formula; space group; system; theory; remark; result
(2×2)-O_hcp/Ru(0001) at θ_O = 0.25; -; "N atom (bonded to 2 C and Hf, and to Ru of the surface; one of 2 alike) of intact adsorbed Hf(NEtMe)4, θ = 0.57 nm⁻²"; r2SCAN+rVV10; -; "length of the shortest nitrogen–carbon bond 1.47 Å; longest N–C bond length 1.48 Å; interatomic distance between bonded N and Hf atoms 2.24 Å; N–Ru bond length to the surface 2.28 Å; vertical position with respect to the top non-H surface atom prior to adsorption 1.4 Å"
hydroxylated alpha-phase Al2O3 (0001) with 15.3 × 10¹⁴ bridging OH groups per cm²; -; "Ni atom (in C5H5Ni; bonded to 5 C, and to 3 O of the surface) of the adsorbed product of the step O-H* + NiCp2 → O-Ni(C5H5)* + CpH, θ = 0.73 nm⁻²"; PBEsol ΔSCF on r2SCAN+rVV10 geometries; "not checked against measurements; the product may have lower forms; about the mean of a spin-split line; functionals disagree widely; less sure for a transition metal in a compound"; ΔEB(Ni 2p3/2) relative to Ni bound to 4 C in Ni(CO)4(g) -4.28 eV
I/Ge(100), coverage 7.8 I nm⁻², adsorbed on the clean p(2×2) buckled-dimer reconstruction; -; removal of one surface atom as GeI4(g), in-plane supercell area: 1.28 nm2; r2SCAN+rVV10; "not checked against measurements; a rebuilt layer, which a real surface needn't reach; an upper bound"; energy cost of removal at the easiest site found, with any ligands abstracted from the surface 2.12 eV
In-Ga-Zn oxide (amorphous, 2:1:1 metal atomic ratio); -; O atom (bonded to 2 In and 1 Ga at 1.81 to 2.17 Å), defect-free, melt-quenched sample 8; HSE06 on r2SCAN geometries; "such values missed their lab check; a learned potential made the glass"; NQCC C_Q for ¹⁷O 4.91 MHz
indium zinc oxide (amorphous, 1 In per 3 Zn); -; "Zn atom (neighbours O at 1.91, 2.00, 2.07 and 2.41 Å; H at 1.65 Å; nearest metal Zn at 2.86 Å; 1.65 Å from the defect) at an O vacancy with one H 3.7 Å away (charge -1; as H on metal; the missing O was bonded to 4 Zn; the metals nearest to the vacant site are Zn at 1.3 Å, Zn at 1.7 Å, Zn at 1.7 Å, Zn at 2.8 Å and In at 3.3 Å)"; LAK on r2SCAN geometries; "such values missed their lab check; a learned potential made the glass; it may ionize in a larger cell; metals trap two of the electrons, and in HSE06 such forms are almost never as stable as charge +1; includes a lasting rearrangement of the glass"; "⁶⁷Zn quadrupole coupling constant (C_Q) 18.6 MHz; η (EFG) 0.60"
ordered In0.25Al0.75As; P-43m; Ni_In, chemically ordered alloy; DD-RSH-CAM; this method missed its lab check; "q_max (stable charge states) 0.00 e; q_min (lowest stable charge state) -1 e"
the reaction SiH3CH3* → CH3* + SiH3* on Ni/Si-terminated NiSi(111) precovered with 1.9 acac per nm²; -; 1.54 nm² cell, acac: acetylacetonate; rev-vdW-DF2; "this method missed its lab check on clean surfaces' barriers; only an estimate, as no saddle converged"; "barrier height from the adsorbed reactant to the transition state 1.55 eV; activation barrier for the back reaction starting from separately adsorbed products 2.45 eV; transition-state energy referenced to the vapour-phase reactant 1.15 eV"
monoclinic hafnium oxide; P21/c; (Zr_Hf + S_O) complex, charge +1, spin 1/2, on the O site with 3 Hf at a mean 2.08 Å, about C1 symmetry, nucleus: Hf with 6 O at 2.05 to 2.25 Å and 1 S at 2.43 Å, 2.43 Å from the atom with the most spin; hybrid DFT (HSE06); "this charge is never the stable one; the isotropic part lacks core polarization"; "¹⁷⁷Hf Fermi contact hyperfine interaction 8.42 MHz; ¹⁷⁷Hf anisotropic hyperfine parameter b (A∥ = a + 2b) 3.13 MHz"
hydroxylated (111)-oriented MgO slab with 13.1 bridged OH groups per nm²; -; "C atom (bonded to 3 H and Ga; one of 3 alike) of intact adsorbed GaMe3, θ = 1.09 nm⁻²"; r2SCAN+rVV10; -; "length of the shortest carbon–hydrogen bond 1.09 Å; longest C–H bond length 1.10 Å; interatomic distance between bonded C and Ga atoms 2.00 Å; vertical position with respect to the top non-H surface atom prior to adsorption 2.9 Å"
gas-phase dissociative electron attachment e⁻ + NiH(dmamp) → NiH⁻ + dmamp; -; dmamp: 1-dimethylamino-2-methyl-2-propoxo; r2SCAN-D4//ωB97X-D3(BJ); "not checked against measurements; a ground state's spin is unsure"; 0 K thermochemical limit for the reaction 3.13 eV
Pt2Al3; P-3m1; free-standing [10-10] nanowire (d = 1.03 nm), 38-atom Al22Pt16 repeat unit; DFT (r2SCAN); not checked against measurements; "excess energy with respect to bulk at 0 K with metallic platinum as the reference for surplus atoms 0.682 eV per atom; surface energy per nominal area at 0 K (excess atoms referenced to Pt metal) 1.76 J m⁻²"
monoclinic zirconia; -; (F_i + Nb_Zr) complex, charge 0, atom: Nb with 7 O at 1.92 to 2.30 Å, part of the defect; DFT (r2SCAN); -; ground-state Bader charge of Nb 2.82 e
amorphous In-Ga oxide (In:Ga = 1:2); -; "H atom (of a hydroxyl; nearest O at 0.991 and 1.80 Å; its O has Ga at 1.91 Å (which has 4 O), In at 2.29 Å (6 O), In at 2.33 Å (6 O)) at interstitial H (charge +1; as a hydroxyl; nearest metals Ga at 2.4 Å, Ga at 2.5 Å, In at 2.5 Å, Ga at 2.6 Å and In at 2.8 Å)"; DFT (r2SCAN); "such values missed their lab check, which had only other elements; a learned potential made the glass"; "nuclear quadrupole coupling constant C_Q of ²H 0.217 MHz; η (EFG) 0.01"
Rh(CO)2 on Rh(100); -; -; optB88-vdW//rev-vdW-DF2; the same calculation in rev-vdW-DF2 missed its lab check; ΔE_form (ref. Rh(s), CH4(g), H2O(g), H2(g)) 1.88 eV
interstitial H in amorphous Sn-Zn oxide (Sn:Zn = 2:1); -; charge +1, as a hydroxyl whose O is bonded to Sn at 2.01 Å, Sn at 2.05 Å, with the next O 1.65 Å from H; DFT (r2SCAN); "a learned potential made the glass; this method's wavenumbers just missed their lab check"; "harmonic O–H stretch wavenumber 3080 1/cm; R_O-H 0.996 Å; Bader charge on H 0.64 e"
one Br atom on a free-standing trigonal-prismatic (1H) MoS2 monolayer with one upper-plane S atom exchanged for O; -; -; rev-vdW-DF2 on r2SCAN+rVV10 geometries; "r2SCAN+rVV10 missed the one such barrier measured; bonds of the sheet break open; new bonds form within the sheet; partly strain, at r2SCAN+rVV10's lattice constant"; "energy at the permeation saddle point (free-atom limit taken as zero) 7.31 eV; relative energy at the transition state for passing through the sheet (reference ½ Br2) 8.54 eV; energy at the transition state for passing through, with respect to adsorption on the pristine sheet 8.14 eV"
amorphous Ga-Zn oxide (Ga:Zn = 1:2); -; "Zn atom (neighbours O at 1.93, 1.95 and 2.02 Å; H at 1.66 Å; nearest metal Zn at 2.92 Å; 1.66 Å from the defect) at an O vacancy holding one H (charge -1; as H on metal; the missing O was bonded to 1 Ga and 2 Zn; nearest metals Zn at 1.4 Å, Ga at 1.6 Å, Zn at 2.3 Å, Zn at 3.2 Å and Zn at 3.3 Å)"; HSE06 on r2SCAN geometries; "such values missed their lab check; a learned potential made the glass; metals trap two of the electrons, and in HSE06 such forms are almost never as stable as charge +1"; "⁶⁷Zn quadrupole coupling constant (C_Q) -7.3 MHz; η (EFG) 0.84"
α-cristobalite SiO2(101) with 4.9 single silanols per nm²; -; "reaction O-Cu(acac)* + H2 → O-CuH* + Hacac (co-reactant's ligand exchange; following O-H* + Cu(acac)2 → O-Cu(acac)* + Hacac; the grafted Cu is bonded to one O of the surface), 1.63 nm² cell"; transition-state theory on HSE06-D3(BJ)//r2SCAN+rVV10; "r2SCAN+rVV10 missed its lab check on barriers; the products lie above the transition state"; "log10 of the gas-surface reaction rate in s⁻¹ per free site at a reactant gas pressure of 1 Torr and 100 °C -11.8; log10 of the gas-surface reaction rate in s⁻¹ per free site at a reactant gas pressure of 1 Torr and 200 °C -8.6; log10 of the gas-surface reaction rate in s⁻¹ per free site at a reactant gas pressure of 1 Torr and 300 °C -6.6; log10 of the gas-surface reaction rate in s⁻¹ per free site at a reactant gas pressure of 1 Torr and 400 °C -5.1"
V_O defect in the interface region of a-La2O3 on a-SiO2; -; z = 4.0 Å into a-La2O3 (z = 0 at interface 2), bonding neighbors: 4 La; hybrid DFT (HSE06); "one site in one model; a metastable level; the glass itself may hold the carrier; the defect moves or rebonds away from this site; not converged with the cell's size; a lower structure may be missing; this method missed its lab check; includes rebonding"; "vertical transition level relative to the a-La2O3 valence band maximum, q = +2 → +1 4.69 eV; vertical transition level relative to the a-La2O3 valence band maximum, q = +1 → +2 2.14 eV; total mass-weighted displacement, +2/+1 25.5 amu^½ Å"
Zn,W-codoped polar orthorhombic ZrO2 (Pca2₁) with 3.12% Zn and 3.12% W on the cation sites; -; stress-free, one Zr30ZnWO64 SQS, homogeneous ferroelectric reversal, oxygen shifting across the cation planes via the Pbcm phase; DFT (PBEsol); "the same calculation in r2SCAN+rVV10 missed its lab check; real films switch at far lower fields"; "intrinsic switching field from the maximum slope of the energy path, forward 14.3 MV/cm; intrinsic coercive field for backward switching, from the steepest slope of the energy path 14.2 MV/cm"
cobalt aluminide; Pm-3m; relaxed [100] tensile loading at a fixed hydrostatic pressure of 4 GPa, with the pressurized crystal as the stress and strain reference; DFT (r2SCAN); "run without spin, though a magnetic state lies lower at the highest stress; past the first instability in r2SCAN"; "d_min(Co–Co) at peak stress (neighbor pairs of the unstrained lattice) 2.47 Å; max. Co-Co interatomic distance at max. stress (zero-strain neighbor list) 4.62 Å; d_min(Al–Al) at peak stress (neighbor pairs of the unstrained lattice) 2.47 Å; max. Al-Al interatomic distance at max. stress (zero-strain neighbor list) 4.62 Å; shortest Co–Al bond length at peak stress among bonds present in the unstrained crystal 2.9 Å; d_max(Co–Al) at peak stress over pairs that are neighbors at zero strain 2.90 Å"
gas-phase ligand exchange TaH3Cp2 + AlCl3 → TaH3CpCl + AlCpCl2; -; -; PW6B95-D3(BJ)//ωB97X-D3(BJ); not checked against measurements; H(products) − H(reactants) at 298 K 116.8 kJ mol⁻¹
diniobium nitride; P-31m; Y_Nb, chemical-potential range limited by precipitation of the pure elements or by vacancies forming spontaneously, without other compounds as competing phases; PBEsol on r2SCAN geometries; not checked against measurements; "solution energy of Y under Nb-rich conditions, relative to bulk Y 0.54 eV; solution energy of Y under N-rich conditions, relative to bulk Y -1.07 eV"
non-crystalline HfO2 layer over a non-crystalline In3GaZn2O8 underlayer; -; "added O atom (bonded to 1 O at 1.47 Å, 2 Zn at 2.06 to 2.13 Å and 1 Hf at 2.17 Å; 0.4 Å into the amorphous In3GaZn2O8 from the interface) at interstitial O (charge 0; 0.4 Å into the amorphous In3GaZn2O8 from the interface) in a stack"; hybrid DFT (HSE06); one small model of the interface; ground-state intrinsic atomic orbital (IAO) charge on the oxygen atom -0.60 e
Pb-for-W substitution in a freestanding 2H-phase WSe2 monolayer; -; -; dielectric-dependent range-separated hybrid r2SCAN; such values missed their lab check; "double acceptor level (1−/2−) above Ev 2.20 eV; double acceptor level (1−/2−) below Ec 0.37 eV; position of the -1/-2 defect transition level relative to E_vac -3.56 eV"
ordered Hf0.5Zr0.5O2; P-1; Pd_Zr, chemically ordered alloy; G0W0@r2SCAN + r2SCAN relaxation energies; "less sure for a partly filled d or f shell; a charge may not be stable; the host's gap may be too narrow; not converged with the cell's size; not checked against measurements"; "acceptor level (0/1−) above Ev 2.44 eV; double acceptor level (1−/2−) above Ev 2.53 eV"
tungsten trioxide; P21/c; Ni_i; hybrid DFT (HSE06); "a lower state may be missing; less sure for a partly filled d or f shell; the host's gap is unsure; this method missed its lab check"; "triple donor level (3+/2+) above Ev 1.32 eV; triple donor level (3+/2+) below Ec 1.85 eV"
a shorted capacitor of wurtzite Al0.67Sc0.33N (0001) between Mo(110) electrodes; -; 8 cation planes thick, ordered alloy with zigzag chains of the rarer cation, bcc Mo strained to fit the film, single domain, with Ga in place of all the outermost cations at its top interface, polarized away from the top interface; RPBE on r2SCAN+rVV10 geometries; "not checked against measurements; an interface reacted"; Ez in the film (+z along the out-of-plane polarization) 4.6 MV/cm
3-atom Sn cluster on θ-TaN(0001) with a full layer of NH in the sites of the next N; -; most stable configuration found, no reaction with the surface; DFT (PBEsol); "the same calculation in r2SCAN+rVV10 missed its lab check; an idealized termination"; "average adatom–adatom binding energy per atom of the cluster, isolated-adatom reference (positive = attractive) -0.42 eV; ΔE for detaching one adatom to infinite separation on the surface -0.39 eV"
anatase TiO2; I41/amd; N on O's site next to N on O's site, charge -1, spin 1/2, about C1 symmetry; hybrid DFT (HSE06); this charge is never the stable one; "spin population summed over all N atoms 0.89 electrons; spin population summed over all O atoms 0.15 electrons; spin population summed over all Ti atoms -0.04 electrons"
tetragonal SrTiO3(001) with a TiO2 top layer, originally bare, after O-to-Cl substitution of 7.4 O per nm² at 2 Cl per replaced O; -; in-plane supercell area: 1.21 nm2; RPBE//r2SCAN+rVV10; a rebuilt layer, which a real surface needn't reach; ΔE_vac vs. the unmodified surface (referenced to the potential deep in the slab) 1.29 eV
hydrogen-terminated Si(001) 2×1 surface; -; "band of the rock of SiH2 bonded to two Si (one mode per cell) at the reacting site before the step H* + H* → H2(g) (with both atoms from the first of two neighbouring top atoms that aren't dimerised (SiH-H and SiH-H); each site atom also has an outer H), slab model with a cell area of 2.4 nm²"; DFT (PBEsol); less sure, as it couples to atoms that were held; harmonic frequency ω 356 1/cm